| Formula | Symmetry | Theory | Remark | Energy of formation [eV/atom] |
|---|---|---|---|---|
| rhombohedral Ag₃In₄ | R-3m, no. 166 | r2SCAN | doubtful: it includes the strain energy of another functional's geometry | 0.0 |